First-principles data

r2SCAN+rVV10 with HSE06 band edges run on ScPt(110)/SiGe(110) Schottky contact (remark: this method failed a lab check: a barrier's change between two metals on one substrate) finished: electron barrier = 0.636 eV, hole barrier = 0.373 eV
r2SCAN+rVV10 with HSE06 band edges run on FeAs2(010)/rhombohedral Al2O3(01-12) heterostructure finished: valence offset (film less substrate) = 2.35 eV, conduction offset (film less substrate) = -4.53 eV
HSE06+SOC run on Zn0.25Mg0.75S/MgS on MgS(001) finished: electron barrier from the first layer into the second = 0.162 eV, hole barrier from the first layer into the second = 0.316 eV, theoretical first layer's gap = 4.06 eV, theoretical second layer's gap = 4.54 eV
r2SCAN+rVV10 run on Tc(0001) deposited on Nb2O5(100) finished: shortest distance across = 2.08 Å, interface dipole = -0.286 eV
G₀W₀@r2SCAN run on Ca2Pb3O8 (space group R-3m) finished: theoretical excess of the least direct gap over the band gap by G0W0, before the exciton = 0.09 eV
r2SCAN+rVV10 with HSE06 band edges run on I-42d CuAlS2(101) on Pnma LaScO3(001) finished: valence offset (film less substrate) = 2.62 eV, conduction offset (film less substrate) = -0.0792 eV
r2SCAN+rVV10 run on Ir(100) deposited on CrB4(101), fit 2 finished: work of separation = 4.89 J/m², shortest distance across = 2.09 Å, contact potential = 0.387 eV
r2SCAN with HSE06 band edges run on Ni3Ti on amorphous Al2O3 (remark: a learned potential made the glass; doubtful) finished: hole barrier = 4.20 eV
r2SCAN+rVV10 with HSE06 band edges run on RuO2(100)/MgO(100) Schottky contact, fit 2 (remark: this method failed a lab check: a barrier's change between two metals on one substrate) finished: electron barrier = 4.47 eV, hole barrier = 2.22 eV
a dielectric-dependent hybrid+SOC run on Sr0.5Pb0.5HfO3/La0.5Y0.5ScO3 on Sr0.5Pb0.5HfO3(001) (remark: this method failed a lab check: barrier for electrons) finished: electron barrier from the first layer into the second = 1.16 eV
HSE06+SOC run on Al0.6875In0.3125As/In0.0625Al0.625Ga0.3125As interface, (110) orientation, at the in-plane lattice constant of In0.5625Al0.4375P finished: electron barrier from the first layer into the second = 0.164 eV, hole barrier from the first layer into the second = 0.0798 eV, theoretical first layer's gap = 1.71 eV, theoretical second layer's gap = 1.95 eV
r2SCAN+rVV10 with HSE06 band edges run on Si(111)/BaAl2O4(0001) heterostructure finished: valence offset (film less substrate) = 3.06 eV, conduction offset (film less substrate) = -1.46 eV